DFT results

## amorphous In-Zn oxide (In:Zn = 1:2), O atom (neighbours Zn at 1.86 Å (which has 3 O), Zn at 1.90 Å (4 O), Zn at 1.94 Å (4 O); 3.28 Å from the defect) at an O vacancy (charge 0; the missing O was bonded to 1 In and 3 Zn; nearest metals In at 1.3 Å, Zn at 1.7 Å, Zn at 2.4 Å, Zn at 2.6 Å and Zn at 3.5 Å)
LAK ΔSCF on r²SCAN geometries results
remark: not checked against measurements; a learned potential made the glass
O 1s XPS binding energy shift vs. the mean over O atoms in the defect-free film: -0.34 eV

## individual Rh ad-atom on Rh(111) whose topmost layer has one in four atoms replaced by Ru
r²SCAN+rVV10 results
remark: not checked against measurements; the program warned about an electronic state; the slab's magnetism may be an artefact; the added element's arrangement is assumed
surface migration energy by the hopping mechanism, easiest direction: 0.463 eV

## diffusion of the Mo self-interstitial along the coincidence interface of tetragonal MoSi2(110) with TiN(001), periodic interface cell with 6:12 surface cells, 1.7° between the lattices, TiN strain 2.7% × -3.8%
r²SCAN results
remark: this method missed its lab check; an idealized interface; the defect's lowest form includes an antisite, and might come apart; a path might leave an antisite behind
activation energy for migration along [-111]: 2.70 eV
migration barrier in the plane, perpendicular to [-111]: 2.70 eV
migration barrier along the easiest direction, referenced to bulk: 1.31 eV
migration barrier in the easiest direction minus the bulk's, plus the segregation energy: -5.55 eV

## diffusion of the interstitial H along the Σ5 (210)[001] symmetric tilt grain boundary in L12 Al3Sc
r²SCAN results
remark: not checked against measurements
segregation energy of the defect from the Al3Sc lattice interior (negative = trapped at the boundary): -0.47 eV

## polar o-HfO2 with 12.5% of the cations replaced by Y and 3.12% of the O sites left vacant as compensation, (111) film, in-plane biaxial strain 0%, a single quasi-random Hf28Y4O62 configuration
r²SCAN results
remark: not checked against measurements
⟨ε^S⟩, static relative permittivity: 22.3
low-frequency dielectric constant along the growth direction at constant strain: 21.8
average high-frequency dielectric constant ε∞: 4.56
εa at fixed strain (static, long axis): 19.4
κ along b (static, fixed strain): 23.0
ε33^S (static, polar axis c): 24.6

## SiO2 (P3121), α-quartz structure, in tension along [2-1-10], other stresses relaxed
r²SCAN results
remark: past the first instability in r2SCAN
shortest interatomic distance d(Si–O) at the highest stress for pairs that were neighbours before straining: 1.62 Å
maximum Si–O bond length at peak stress (bonds as defined in the unstrained crystal): 1.85 Å

## β-Si3N4(0001) with 6.0 NH2/nm² and 6.0 NH/nm², band of the symmetric N-H stretch of weakly hydrogen-bonded NH2 bonded to Si (4 modes per cell) at the reacting site before the step N-MoF5* + N2H4 → N-MoF4(NHNH2)* + HF (earlier: MoF6 binds at N-H and loses F as HF; one surface proton had also moved), cell area 1.5 nm²
GGA-PBEsol results
remark: such values missed their lab check in r2SCAN+rVV10
mean harmonic wavenumber weighted by IR intensity: 3408 cm-1

## α-alumina (R-3c), carbon in an interstitial position (C_i), charge +3, spin 1/2, about C1 symmetry, nucleus: Al with 6 O at 1.75 to 2.17 Å, 2.43 Å from the atom with the most spin
r²SCAN on HSE06 geometries results
remark: a lower, rearranged state exists; the isotropic part lacks core polarization
isotropic hyperfine parameter a for ²⁷Al: 17.0 MHz
axial hyperfine coupling constant b of ²⁷Al with A∥ = a + 2b: 1.38 MHz

## tetragonal (P42/nmc) HfO2 with Al on 6.25% of the cation sites and Nb on 6.25% of the cation sites, clamped to the polar phase's (001) plane at +2% biaxial strain, in its own lowest orientation, one quasi-random Hf28Al2Nb2O64 cell
LDA results
remark: the same calculation in r2SCAN+rVV10 missed its lab check; the tetragonal cell is distorted, and is tetragonal only on average
⟨ε^S⟩, static relative permittivity: 25.7
static κ normal to the film at fixed strain, in-plane fourfold axis: 29.0
lowest principal low-frequency permittivity at constant strain, electronic plus ionic: 17.3
ε2^S (static, ε1^S ≤ ε2^S ≤ ε3^S, principal values): 27.0
largest principal static relative permittivity ε^S: 32.9

## reduced-density amorphous InGaZnO4 (ρ = 5.53 g cm⁻³), O atom (bonded to 1 Ga and 2 Zn; 3.08 Å from the defect) at an O vacancy (charge +2; the missing O was bonded to 1 In and 2 Ga; nearest metals In at 2.1 Å, Ga at 2.6 Å, Ga at 2.6 Å, In at 3.3 Å and Zn at 3.4 Å)
HSE06 on r²SCAN geometries results
remark: such values missed their lab check; a learned potential made the glass
C_Q (e²qQ/h) of ¹⁷O: 5.76 MHz

## Mo atom occupying an Ta site in amorphous TaN, mean value over the sites sampled
PBEsol on r²SCAN geometries results
remark: not checked against measurements; a learned potential made the glass
E_sub (vs. bulk Mo and bulk Ta): 1.15 eV

## CLu3Tl (Pm-3m), DFT-r2SCAN optimised crystal structure
LAK results
remark: its Fermi surface is small, so slight doping could change this greatly
average carrier speed at the Fermi level: 4.31 ×10⁵ m/s